## OH-terminated amorphous Al2O3 (7.2 OH nm⁻²), C atom (in a molecule with no bond to the surface; bonded to 2 F and C; one of 2 alike) of intact adsorbed hexafluorobutadiene, adsorbed at an areal density of 0.90/nm²
r²SCAN+rVV10 results
remark: one small patch, and a learned potential made the glass; the surface is metastable, as it has a lower form
shortest C-F bond distance: 1.30 Å
longest C-F bond distance: 1.31 Å
length of the C–C bond: 1.33 Å
Δz above the uppermost heavy atom of the adsorbate-free surface: 0.2 Å

## ruthenium (0001) bearing a complete H adlayer in the fcc positions, C atom (bonded to 2 F, and to 2 Ru of the surface) of intact adsorbed CF2, adsorbed at an areal density of 0.99/nm²
r²SCAN+rVV10 results
remark: at best metastable, as a reacted form is lower; a bond of the surface opens
shortest C-F bond distance: 1.35 Å
longest C-F bond distance: 1.37 Å
distance from C to the nearest surface Ru atom: 2.05 Å
longest adsorbate–surface C–Ru bond: 2.08 Å
Δz above the uppermost heavy atom of the adsorbate-free surface: 1.8 Å